DFT results

crystal & symmetry & functional & calculated band gap [eV] \\
\hline
ordered Cs$_{0.5}$Rb$_{0.5}$K$_{0.75}$Na$_{0.25}$S & Fmm2 & DFT-PBEsol & 2.22 \\